Simulation summary

Crystal; Symmetry; Case; Theory; Defect formation enthalpy ΔHf [eV]
YbB2; P6/mmm, No. 191; neutral Yb monovacancy, 54-atom cell, B-rich; GGA-PBEsol; 2.60